| Compound | Case | Functional | Remark | Result |
|---|---|---|---|---|
| reaction C2H6* → 2 CH3* on Si-terminated C49-TiSi2(021) (axes a < c < b) | - | RPBE//rev-vdW-DF2 | - | activation energy from the adsorbed reactant 2.48 eV; transition-state energy referenced to the vapor-phase reactant 2.58 eV |
| gas-phase dissociative ionization e⁻ + InMe2(PH3) → InMe2 + PH3⁺ + 2 e⁻ | - | B2GP-PLYP-D3(BJ)//ωB97X-D3(BJ) | not checked against measurements | minimum energy thermochemically required for the reaction at 0 K 9.94 eV |
| Pt(MeCp)Me3 adsorbed on amorphous Al2O3 with 7.2 OH per nm² | molecular adsorption, coverage 0.90 nm⁻² | ωB97M-V//r2SCAN+rVV10 | not checked against measurements; one small patch, and a learned potential made the glass; the surface is metastable, as it has a lower form | E_slab+ads − E_slab − E_ads,free -1.03 eV |
| amorphous In-Ga-Zn-O (In:Ga:Zn = 1:3:2) | O atom (neighbours Ga at 1.83 Å (which has 4 O), Zn at 1.98 Å (4 O), Zn at 2.15 Å (4 O); 2.41 Å from the defect) at interstitial H (charge 0; as H on metal; nearest metals Zn at 1.7 Å, Zn at 1.9 Å, Zn at 2.7 Å, In at 2.8 Å and Zn at 2.8 Å) | r²SCAN | a learned potential made the glass; this form is never the stable one in HSE06 | one-third of the trace of the ¹⁷O hyperfine tensor -42.7 MHz; principal value of A(¹⁷O) with the smallest magnitude -24.5 MHz; intermediate-magnitude principal component of the oxygen-17 hyperfine interaction -24.7 MHz; ¹⁷O HFC tensor principal value of greatest magnitude -78.9 MHz |